Calculated properties

* amorphous SiO₂ with a surface F coverage of 4.1 nm⁻², etch step (*O)3SiF + HF(g) → (*O)2SiF2 + *OH (HF breaking the Si-O back bond), Si site with initial bond lengths Si-F 1.56 Å and Si-O 1.61, 1.62, 1.64 Å, breaking the 1.64 Å bond, 1.45 nm² cell: RPBE//r2SCAN+rVV10 (remark: not checked against measurements; one patch of a glass that a learned potential made; one site of one small amorphous model; the surface is metastable, as it has a lower form) adsorption energy before reaction (negative if bound) 0.04 eV, reaction energy (from the separated reactants to the product) -1.23 eV, reaction energy (from the separated reactants to the product, at the best site found) -1.31 eV
* Si(111), with one H on each top Si atom, etch step (*Si)GeH2Cl + H2O(g) → *SiH + GeH2Cl(OH)(g) (H2O breaking the last Ge-Si back bond), 1.15 nm² cell: HSE06-D3(BJ)//r2SCAN+rVV10 with a ωB97M-V cluster correction (remark: not checked against measurements) adsorption energy before reaction (negative if bound) -0.22 eV, reaction energy (from the separated reactants to the separated products) 0.33 eV, reaction energy (from the separated reactants to the adsorbed products, before desorption) 0.08 eV, desorption energy of the gaseous product 0.25 eV